[DFT (PBE)] BaCaTi2O6 (P4/mmm), +1.8% shear strain between [110] and [001]: average nearest-neighbor distance ⟨dNN⟩ = 2.091 Å, min. Ti–1NN distance = 1.909 Å, d_max from Ti to its first coordination shell = 2.047 Å